compound & system & method & distance H···N (to the nearest acceptor that the N-H faces) [Å] & distance N···N (to the nearest acceptor that the N-H faces) [Å] & angle N-H···N (to the nearest acceptor that the N-H faces) [degrees] \\
\hline
wurtzite GaN & (Ca_Ga + H_i) complex, charge 0, Cs symmetry, atom: the defect's H, with 1 N as neighbours & r²SCAN & 2.17 & 2.84 & 121 \\